cubic Ag2O (Pn-3m), +1.6% biaxial strain in the (110) plane, other dimensions held by GGA-PBEsol -> lowest optical phonon at the zone centre (negative if imaginary) 43.66 cm⁻¹
AlLiF$_4$ (R-3m, #166) by PET-MAD-S 1.6+D3(BJ) (machine-learned potential) -> formation energy -3.38 eV/atom
Pt$_3$SnS$_6$Se$_2$ (P3m1, #156) by PBE+D3(BJ) -> calculated band gap 0.00 eV
ordered CdS$_{0.5}$Se$_{0.5}$ (P3m1, #156), -1.2% isotropic strain within the (0001) plane by PBE+D3(BJ) -> energy relative to the unstrained cell 2.712 meV/atom, mean in-plane stress, positive in tension -1.005 GPa
ordered In$_{0.875}$Al$_{0.125}$P$_{0.25}$As$_{0.75}$ (Pm, #6), at 4 GPa by HSE03 -> calculated smallest direct gap 0.894 eV
Ni$_8$PtFe$_3$ (Pmmm, #47), +3% isotropic strain within the (001) plane by GGA-PBEsol -> volume 11.3 Å³/atom
K2SnBr6 (P21/c) by GGA-PBE -> volume 36.4 Å³/atom
SnNBr, 2D form by LDA -> ionization energy 6.38 eV
Al$_8$P$_2$Bi$_3$Sb$_3$ (P3m1, #156) by GGA-PBE -> formation energy -0.11 eV/atom
Zr3Si3N8 (R3) by RPBE (remark: doubtful: it includes the strain energy of another functional's geometry) -> formation energy -0.88 eV/atom
pseudobrookite Ti$_2$MgO$_5$, +3% isotropic strain within the (001) plane by GGA-PBE -> energy relative to the unstrained cell 21.09 meV/atom, mean in-plane stress, positive in tension 9.525 GPa
Mo2STe3 (P3m1), +2% biaxial strain in the (0001) plane by rev-vdW-DF2 -> lattice constant a 3.507 Å, lattice constant c 13.45 Å, density 7.036 g/cm³, mean distance to the nearest neighbour 2.645 Å, shortest distance from Mo to its first shell of neighbours 2.473 Å, longest distance from Mo to its first shell of neighbours 2.746 Å